At the HSE06 on r2SCAN geometries level, an O atom (bonded to 2 Ga and 1 Zn; 3.68 Å from the defect) at interstitial H (charge -1; as a hydroxyl; nearest metals Zn at 2.3 Å, Ga at 2.3 Å, Ga at 2.4 Å, Ga at 2.7 Å and Ga at 3.0 Å) in amorphous Ga-Zn mixed oxide with a molar Ga-to-Zn ratio of 5:1 (remark: such values missed their lab check; a learned potential made the glass; metals trap two of the electrons; includes a lasting rearrangement of the glass) shows a ¹⁷O QCC (C_Q) of 6.15 MHz.
At the LAK on r2SCAN geometries level, an O atom (bonded to 1 Ga and 2 Zn; 3.88 Å from the defect) at an O vacancy (charge +2; the missing O was bonded to 1 Ga and 2 Zn; nearest metals Zn at 1.8 Å, Ga at 2.4 Å, Zn at 2.5 Å, Zn at 2.7 Å and Ga at 2.8 Å) in amorphous mixed oxide of indium, gallium and zinc in the atomic proportions 1:3:6 (remark: such values missed their lab check; a learned potential made the glass; includes a lasting rearrangement of the glass) shows a ¹⁷O QCC (C_Q) of 4.14 MHz.
At the r2SCAN meta-GGA level, an O atom (bonded to 3 In and 1 Zn; 3.03 Å from the defect) at an O vacancy (charge +2; the missing O was bonded to 3 In and 1 Zn; nearest metals Zn at 1.8 Å, In at 2.5 Å, In at 2.7 Å, In at 2.7 Å and Zn at 3.0 Å) in amorphous In-Zn mixed oxide with a molar In-to-Zn ratio of 1:1 (remark: such values missed their lab check; a learned potential made the glass; includes a lasting rearrangement of the glass; the sign means little, as η is near 1) shows a ¹⁷O QCC (C_Q) of -1.36 MHz and an asymmetry parameter η of the electric field gradient tensor of 0.93.
At the r2SCAN meta-GGA level, an O atom (bonded to 2 In and 2 Ga; 3.87 Å from the defect) at an O vacancy holding one H (charge -1; as H on metal; the missing O was bonded to 4 In; nearest metals In at 2.1 Å, In at 2.2 Å, In at 2.3 Å, In at 2.4 Å and Ga at 2.7 Å) in amorphous In-Ga oxide (In:Ga = 2:1) (remark: such values missed their lab check; a learned potential made the glass; it may ionize in a larger cell; metals trap two of the electrons, and in HSE06 such forms are almost never as stable as charge +1) shows a ¹⁷O QCC (C_Q) of 3.44 MHz and an asymmetry parameter η of the electric field gradient tensor of 0.58.